Compound; Case; Functional; Remark; Migration volume (positive if pressure raises the barrier) [Å³]
theta-Al2O3; Cr interstitial migration, path: the lowest for long-range travel along one line, charge 0; DFT (PBEsol); "a rival form or path lies close; not checked against measurements"; -0.3